Simulation summary

Within BEEF-vdW, Ca2Rh3 (Immm) (remark: doubtful: it includes the strain energy of another functional's geometry) is found to have an E_f of -0.33 eV atom⁻¹.
Within HSE, Pb4SnTe5 (I4/mmm) is found to have an E_f of -0.43 eV atom⁻¹.